Simulation summary

## CdBeTe2 [Pmc21]
r2SCAN+rVV10 shifted to the HSE06 gap results
theoretical offset of the absorption onset above the band gap: 0.44 eV
direct absorption onset at α = 10 μm⁻¹: 3.49 eV
589 nm absorption coefficient due to k-conserving transitions: 0.00 per μm
ideal solar cell efficiency for a 0.5 μm thick absorber with direct absorption only: 8.5 %

## CsCdVO4 [P21]
r2SCAN results
V–O nearest-neighbor distance: 1.70 angstrom
Cd–O nearest-neighbor distance: 2.15 angstrom
Cs–O nearest-neighbor distance: 2.94 angstrom

## kieserite-type NiSeO4·H2O
r2SCAN+U results
modulus of rigidity (G): 29.7 GPa
elastic modulus: 76.5 GPa
Poisson's ratio (μ): 0.29
calculated density: 3.91 g cm⁻³
hydrostatic bulk modulus: 56.5 GPa
universal anisotropy index A^U: 0.87
experiment: density 3.932 g/cm³ (298 K, X-ray density, X-ray powder diffraction)

## Au6ZnBi [P4/mmm]
r2SCAN results
theoretical band gap with SOC: 0.00 eV

## Ti2CoP [P21/m]
r2SCAN results
net magnetic moment μ: 0.00 μB/atom

## Pt5GeSb [P4/mmm]
r2SCAN results
average Bader charge of Pt: -0.35 e
average Bader charge of Ge: 0.78 e
average Bader charge of Sb: 0.99 e

## Sr2La6Cu3IrO16 [C2/m]
r2SCAN results
bulk modulus divided by modulus of rigidity: 3.09
speed of sound (longitudinal): 5.20 km s⁻¹
transverse elastic wave velocity vt: 2.47 km s⁻¹
mean sound velocity vm: 2.78 km s⁻¹
Debye temperature (ΘD): 345 K
minimum lattice thermal conductivity: 0.98 W/(m·K)

## Ba2LaAuO6 [Fm-3m]
r2SCAN+SOC results
valence-band spin splitting: 0.00 meV
k-linear spin-splitting coefficient of the valence band: 0.00 eV Å
energy separation of the spin-split conduction bands: 0.00 meV
CB spin-splitting coefficient α: 0.00 eV Å